First-principles data

r2SCAN predicts that tetragonal Ga4 Pd3 Rh1 Sr2 (P-4m2, no. 115) has a reflectance (450 nm) of 55 %, a reflectance (550 nm) of 67 %, a reflectance (633 nm) of 68 % and a reflectance (650 nm) of 68 %.
r2SCAN gives orthorhombic Cu1 Ta3 (Cmmm, no. 65) a reflectance (450 nm) of 48 %, a reflectance (550 nm) of 54 %, a reflectance (633 nm) of 66 % and a reflectance (650 nm) of 68 %.
r2SCAN predicts that hexagonal C1 Hf1 Se1 Ti1 (P-6m2, no. 187) has a reflectance (450 nm) of 30 %, a reflectance (550 nm) of 41 %, a reflectance (633 nm) of 48 % and a reflectance (650 nm) of 49 %.
r2SCAN gives tetragonal Ba2 Cu1 Zn7 (P-4m2, no. 115) a reflectance (450 nm) of 60 %, a reflectance (550 nm) of 65 %, a reflectance (633 nm) of 66 % and a reflectance (650 nm) of 66 %.
r2SCAN gives triclinic Ni1 Sn2 (P-1, no. 2) a reflectance (450 nm) of 58 %, a reflectance (550 nm) of 60 %, a reflectance (633 nm) of 66 % and a reflectance (650 nm) of 67 %.
r2SCAN predicts that hexagonal Hf5 Ni1 Sn3 (P6<sub>3</sub>/mcm, no. 193) has a reflectance (450 nm) of 48 %, a reflectance (550 nm) of 47 %, a reflectance (633 nm) of 46 % and a reflectance (650 nm) of 46 %.
r2SCAN gives monoclinic Au2 Mg8 Sn1 (Cm, no. 8) a reflectance (450 nm) of 71 %, a reflectance (550 nm) of 73 %, a reflectance (633 nm) of 70 % and a reflectance (650 nm) of 70 %.
r2SCAN predicts that Nb4W3Mo (Pmmm) has a reflectance (450 nm) of 54 %, a reflectance (550 nm) of 53 %, a reflectance (633 nm) of 57 % and a reflectance (650 nm) of 59 %.
r2SCAN predicts that Sc2W2C3 (C2/m) has a reflectance (450 nm) of 40 %, a reflectance (550 nm) of 46 %, a reflectance (633 nm) of 48 % and a reflectance (650 nm) of 48 %.
r2SCAN predicts that cubic Au1 Ca1 Pd1 Sn1 (F-43m, no. 216) has a reflectance (450 nm) of 47 %, a reflectance (550 nm) of 74 %, a reflectance (633 nm) of 79 % and a reflectance (650 nm) of 80 %.
r2SCAN gives tetragonal Al1 Ba1 Mg1 (I4/mmm, no. 139) a reflectance (450 nm) of 56 %, a reflectance (550 nm) of 56 %, a reflectance (633 nm) of 59 % and a reflectance (650 nm) of 57 %.
r2SCAN gives orthorhombic Ir7 Nb5 (Pmm2, no. 25) a reflectance (450 nm) of 58 %, a reflectance (550 nm) of 59 %, a reflectance (633 nm) of 60 % and a reflectance (650 nm) of 60 %.
r2SCAN predicts that Ca3Ni4Si2 (C2/m) has a reflectance (450 nm) of 49 %, a reflectance (550 nm) of 50 %, a reflectance (633 nm) of 55 % and a reflectance (650 nm) of 55 %.
r2SCAN predicts that hexagonal N2 Sc4 Sn1 Zn1 (P-6m2, no. 187) has a reflectance (450 nm) of 38 %, a reflectance (550 nm) of 46 %, a reflectance (633 nm) of 55 % and a reflectance (650 nm) of 55 %.
r2SCAN predicts that orthorhombic Al6 Cu1 Pd5 (Cmmm, no. 65) has a reflectance (450 nm) of 40 %, a reflectance (550 nm) of 25 %, a reflectance (633 nm) of 73 % and a reflectance (650 nm) of 79 %.
r2SCAN gives orthorhombic Ca1 Ga4 Pt2 Sc1 (Amm2, no. 38) a reflectance (450 nm) of 53 %, a reflectance (550 nm) of 55 %, a reflectance (633 nm) of 54 % and a reflectance (650 nm) of 54 %.